{"compound": "MgInAlSe4", "space_group": "I-4", "method": "r2SCAN+D3(BJ)", "average electron effective mass [m₀]": 0.23}
{"compound": "Sb2OSe2", "space_group": "No. 36", "method": "LDA", "remark": "doubtful: it includes the strain energy of another functional's geometry", "ΔH_f [eV atom⁻¹]": -0.59}